compound	space group	case	method	result
triclinic NiCu3O5	P-1, triclinic	-	HSE	calculated min. direct gap 0.61 eV; density ρ 5.77 g/cm^3
Mg4Te3S	Pmm2	-	HSE	calculated min. direct gap 2.73 eV
monoclinic MoSr2BaSe6	P2, monoclinic	-	r²SCAN	calculated min. direct gap 0.52 eV
monoclinic La2Ca3N4	C2/m, monoclinic	nonmagnetic calculation	r²SCAN	calculated min. direct gap 0.37 eV
cubic VCaO2	Fd-3m, cubic	-	HSE	calculated min. direct gap 2.73 eV
VN2O7	P-1	-	r2SCAN+U+rVV10	calculated min. direct gap 1.09 eV
Cu2MnHfS4	C2/c	-	r2SCAN+rVV10	calculated min. direct gap 1.29 eV
triclinic Ga4Fe5Cd3S16	P1, triclinic	-	HSE	calculated min. direct gap 2.19 eV
rhombohedral Mo2ZnMgN4	R3m, rhombohedral	-	HSE	calculated min. direct gap 1.32 eV
orthorhombic MgCaO2	Pmn21, orthorhombic	-	r²SCAN	calculated min. direct gap 3.82 eV
cubic BiAuBa2	Fm-3m, cubic	-	HSE	calculated min. direct gap 1.16 eV; calculated band gap with SOC 0.56 eV
orthorhombic NbRuCa2O7	Ima2, orthorhombic	-	HSE	calculated min. direct gap 2.55 eV